DFT results

| Compound | Symmetry | Case | Method | Result |
|---|---|---|---|---|
| RuIn3 | P42/mnm | - | DFT (PBEsol) | calculated band gap 0.18 eV |
| Pd₂PtCd₂S₈ (palladium platinum cadmium sulfide) | C2/m | - | DFT (PBEsol) | hole mass (harmonic mean over directions) 1.041 m_e |
| As4 Ga4 Hg1 S1 | R3m | (101̄0)-plane biaxial strain: -1.2% | DFT (PBEsol) | volume 22.8 Å³/atom |
| Ag2 Al1 Ga1 Se6 Zn2 | P1 | uniaxially strained by -4.5% along [010] | r²SCAN+D3(BJ) | calculated band gap 0.85 eV |